Computed values

ScGa2AlN4 (space group P-42m, no. 111) (ε_biax = -0.5% in the (001) plane) was studied in PBEsol, where its volume equals 11.8 Å^3/atom.
cubic molybdenum monocarbide was studied in PET-OMat-S (machine-learned potential), where its formation energy per atom equals 0.11 eV atom⁻¹. Experimentally, MoC (phase not stated) has a formation enthalpy of -2 kcal/mol (298 K).